Calculated properties

| Crystal | Symmetry | Case | Functional | Result |
|---|---|---|---|---|
| RbLi2As | R3m | - | r2SCAN meta-GGA | calculated band gap 0.46 eV |
| Li2TaBiO6 | R3 | +1% biaxial strain in the (0001) plane | r2SCAN meta-GGA | atomic volume 11.1 Å^3/atom |